Calculated properties

DFT-PBEsol run on Cu2SnO4 (I-42m) finished: mean density of states in a window of roughly ±0.2 eV centred on E_F = 0.333 states/eV per atom
DFT-PBEsol run on RuCS (Pmn21), -3.6% biaxial strain in the (100) plane, other dimensions held finished: mean density of states in a window of roughly ±0.2 eV centred on E_F = 0.249 states/eV per atom
DFT (LDA) run on AsSe₄V (#187) finished: mean density of states in a window of roughly ±0.2 eV centred on E_F = 0.460 states/eV per atom, spin polarization near the Fermi level = -17.95 %, maximum local spin moment = 0.945 μ_B
DFT (LDA) run on CSiSn₂ (#160), at 2 GPa finished: mean density of states in a window of roughly ±0.2 eV centred on E_F = 0.374 states/eV per atom, average v_F = 7.874 10⁵ m/s
DFT (LDA) run on Si₂TiV (#25) finished: mean density of states in a window of roughly ±0.2 eV centred on E_F = 0.566 states/eV per atom, average v_F = 4.550 10⁵ m/s
DFT-PBEsol run on CHf₂N₂Ti (#107), +0.5% biaxial strain in the (001) plane finished: mean density of states in a window of roughly ±0.2 eV centred on E_F = 0.321 states/eV per atom, strain energy E_s = 1.097 meV per atom, ⟨σ_∥⟩ (tension positive) = 3.214 GPa
DFT-PBEsol run on TiNbCo4Al2 (Pmm2) finished: mean density of states in a window of roughly ±0.2 eV centred on E_F = 0.935 states/eV per atom
LDA (VWN) run on Cu6ZnGe (P-6m2) finished: mean density of states in a window of roughly ±0.2 eV centred on E_F = 0.307 states/eV per atom
GFN1-xTB (tight binding) run on ordered TiSe₀.₅S₀.₅ (#44), +0.75% biaxial strain in the (100) plane finished: mean density of states in a window of roughly ±0.2 eV centred on E_F = 2.737 states/eV per atom, average v_F = 0.520 10⁵ m/s, strain energy E_s = 1.147 meV per atom, ⟨σ_∥⟩ (tension positive) = 1.181 GPa
DFT (LDA) run on LaMnZn₂ (#123) finished: mean density of states in a window of roughly ±0.2 eV centred on E_F = 0.806 states/eV per atom, spin polarization near the Fermi level = -10.23 %, maximum local spin moment = 3.095 μ_B
DFT-PBEsol run on MgRu (#123) finished: mean density of states in a window of roughly ±0.2 eV centred on E_F = 1.399 states/eV per atom, average v_F = 3.659 10⁵ m/s
DFT-r2SCAN run on bismuth antimonide (#123), started as Pm finished: mean density of states in a window of roughly ±0.2 eV centred on E_F = 0.552 states/eV per atom, relative energy E_rel (reference: P4/mmm structure) = 0.00 meV per atom
DFT (LDA) run on WVS2Se2 (P-6m2), on the lattice of WMoS2Se2 (remark: doubtful: the smearing may have much effect on the result) finished: mean density of states in a window of roughly ±0.2 eV centred on E_F = 0.523 states/eV per atom, maximum local spin moment = 0.000 μ_B
rSCAN run on ordered Ta₀.₅Nb₀.₅As₀.₅P₀.₅ (#44), at 7.5 GPa finished: mean density of states in a window of roughly ±0.2 eV centred on E_F = 0.145 states/eV per atom
DFT-r2SCAN run on PtTe (#166) finished: mean density of states in a window of roughly ±0.2 eV centred on E_F = 0.461 states/eV per atom, average v_F = 8.075 10⁵ m/s
PW91 run on Ga4N3P (P3m1) finished: mean density of states in a window of roughly ±0.2 eV centred on E_F = 0.054 states/eV per atom